Simulation summary

Crystal  Space group  Case  Method  Shortest Zr–F bond length, q = +2 [Å]  Magnitude of the Zr displacement from its lattice site for defect charge +2 [Å]  Shortest Zr–F bond length, q = +1 [Å]  Magnitude of the Zr displacement from its lattice site for defect charge +1 [Å]  Shortest Zr–F bond length, q = 0 [Å]  Magnitude of the Zr displacement from its lattice site for defect charge 0 [Å]
rutile MgF2  P4_2/mnm  point defect Zr_Mg  hybrid DFT (HSE06)  2.00  0.01  2.05  0.01  2.15  0.00